First-principles data

According to rSCAN, a 2D slab of NiSnO2Cl2 (-0.75% uniaxial strain along a shortest lattice vector) has a net spin moment of 0.33 Bohr magnetons per atom.
According to DFT-PBEsol, YScFe4 [F-43m] has a net spin moment of 0.90 Bohr magnetons per atom.
According to DFT-PBEsol, barium vanadium selenide (BaVSe3) [No. 194] (spins ferromagnetic) has a net spin moment of 0.15 Bohr magnetons per atom.
In experiments on FeSi (phase not stated), the saturation moment per atom is 0.1 μB (5 K, disordered alloy, per Fe atom, magnetisation measurements). At the RPBE level, iron monosilicide [No. 194] shows a net spin moment of 0.82 Bohr magnetons per atom.
According to DFT-PBE, MnPtAgSn intermetallic [No. 216] has a net spin moment of 1.02 Bohr magnetons per atom.
According to DFT (LDA), a sheet of HfVSe4 (+2% biaxial strain in its plane) has a net spin moment of 0.18 Bohr magnetons per atom.
At the WC level, rutile vanadium dioxide [No. 136] (+2.4% biaxial strain in the (001) plane) shows a net spin moment of 0.32 Bohr magnetons per atom.
According to vdW-DF-cx, SrFe2P4O14 [No. 2] (+1.5% biaxial strain in the (001) plane) (remark: not the ground state) has a net spin moment of 0.48 Bohr magnetons per atom.